CaMgIn4O8 (Pm) by hybrid DFT (HSE06) (remark: doubtful: it includes the strain energy of another functional's geometry) -> energy of mixing from CaIn2O4 and MgIn2O4 in the P21/m structure 47.24 meV/atom